Calculated properties

Sn<sub>3</sub>Se<sub>2</sub>S<sub>4</sub> (P-1), freestanding sheet, 2 layers by HSE06@PBE -> theoretical band-gap energy 1.97 eV
(110) Ru<sub>3</sub>PtGeSi<sub>3</sub> surface (P4mm), 6.3 Å film by HSE -> mean density of states in a window of roughly ±0.2 eV centred on E<sub>F</sub> 0.295 states/eV per atom
TaAs (I41md), Pb substituting for Ta, 1 in 18 by PET-OMat-S (machine-learned potential) -> ΔE<sub>sub</sub> 4.03 eV
PtPd<sub>3</sub>Ga<sub>4</sub> (R3) by HSE12s -> mean density of states in a window of roughly ±0.4 eV centred on E<sub>F</sub> 0.218 states/eV per atom
LiLuNiGe (F-43m), (110) surface, 6.5 Å film by GGA-PBEsol -> WF 2.87 eV
Hf4S4SeTe3 (P3m1), Br substituting for S (site 2 of 4), 1 in 12 by HSE12s -> mean density of states in a window of roughly ±0.4 eV centred on E<sub>F</sub> 0.257 states/eV per atom
Ta<sub>11</sub>W (Cmmm) by EAM (force field) -> atomic volume 17.8 Å3/atom
HfZr<sub>3</sub>NbN<sub>5</sub> (R3m) by PBEsol+DMFT -> maximum dynamically screened moment of a d shell in the paramagnetic state 0.088 μ_B, maximum instantaneous local moment of a d shell 1.606 μ_B
In<sub>5</sub>GaP<sub>4</sub>As<sub>2</sub> (P-4m2), neutral indium vacancy (V<sub>In</sub>) (next to 4 As), 24-atom cell by r²SCAN+SOC -> theoretical widest DOS gap near the Fermi level E<sub>F</sub> 0.662 eV, theoretical highest occupied to lowest unoccupied eigenvalue gap 0.000 eV
(100) CdAs<sub>2</sub> surface (P2<sub>1</sub>/c), 9.6 Å film by HSE -> theoretical band-gap energy 1.18 eV [observed: bulk CdAs2 (I4122): band gap 1.0 eV (298 K)]
(100) SrAg<sub>2</sub>GaS<sub>4</sub> surface (I-42m), 13.5 Å film by HSE -> WF 6.40 eV
beta-Y2Si2O7 (C2/m), V substituting for Si, 1 in 6 by TM -> cell spin magnetic moment 1 μ_B, largest local magnetic moment (spin contribution) 0.899 μ_B
(001) Y<sub>3</sub>Cu<sub>4</sub>Si<sub>2</sub> surface (C2/m), 7.7 Å film by r²SCAN -> surface energy σ 1.23 J/m2
TiNbCN (C2/m) by GGA-PBEsol -> lowest zone-center optical phonon frequency (negative if imaginary) 154.4 cm-1
Ba<sub>4</sub>Zn<sub>4</sub>N (I4/mmm) by r²SCAN+SOC -> mean density of states in a window of roughly ±0.4 eV centred on E<sub>F</sub> 0.692 states/eV per atom
(100) ScIn<sub>3</sub>AlN<sub>5</sub> surface (Imm2), 5.1 Å film by HSE (remark: doubtful: the cell's symmetry or starting geometry may have kept it from a lower structure) -> theoretical lowest direct band-gap energy E<sub>dir</sub> 0.654 eV
CoNi (I4<sub>1</sub>/amd), platinum incorporated on the cobalt sublattice (Pt<sub>Co</sub>), 1 in 16 by GGA-PBEsol -> mean density of states in a window of roughly ±0.4 eV centred on E<sub>F</sub> 1.163 states/eV per atom, spin polarisation in the vicinity of the Fermi level -66.64 %, cell spin magnetic moment 35.77 μ_B, largest local magnetic moment (spin contribution) 1.754 μ_B
TiPd<sub>2</sub> (I4/mmm) by r²SCAN-L -> mean density of states in a window of roughly ±0.4 eV centred on E<sub>F</sub> 0.631 states/eV per atom
CuNi2GeO6 (R3) by PBEsol+DMFT -> maximum dynamically screened moment of a d shell in the paramagnetic state 1.766 μ_B, maximum instantaneous local moment of a d shell 1.846 μ_B
Ti<sub>2</sub>NbRu<sub>3</sub>, (110) thin film, about 9 Å thick ({110} on the underlying cubic axes) by HISS -> WF 4.71 eV
TaRuSi (Pnma), neutral Ta vacancy, 24-atom cell by HSE -> mean density of states in a window of roughly ±0.4 eV centred on E<sub>F</sub> 0.428 states/eV per atom
Zr<sub>8</sub>Si (I4/mmm) by r²SCAN -> mean density of states in a window of roughly ±0.2 eV centred on E<sub>F</sub> 0.934 states/eV per atom
Ag7Al (I4/mmm), (100) surface, 6.1 Å film by r²SCAN+SOC -> theoretical band-gap energy 0.00 eV
(11-20) IrCo<sub>2</sub>Ag surface (R-3m), 5.3 Å film by r²SCAN -> magnetic moment 1.06 μ_B/atom